We ran r²SCAN+rVV10 on a bilayer of WSiGeN4 (N-Ge-N-W-N-Si-N from the bottom) on MoSi2N4 sliding from AbBcBbA BcCaCcB to AbBcBbA CaAbAaC stacking (sites lettered from the bottom, anions in capitals, strained to a common lattice) (remark: not checked against measurements) and found that its interlayer binding energy (in AbBcBbA BcCaCcB stacking) is 27.31 meV/Å², its sliding barrier (out of AbBcBbA BcCaCcB stacking) is 15.87 meV per unit cell, its sliding barrier per area (out of AbBcBbA BcCaCcB stacking) is 2.154 meV/Å², its sliding barrier (out of AbBcBbA CaAbAaC stacking) is 11.82 meV per unit cell and its peak interlayer shear stress (out of AbBcBbA BcCaCcB stacking) is 613 MPa.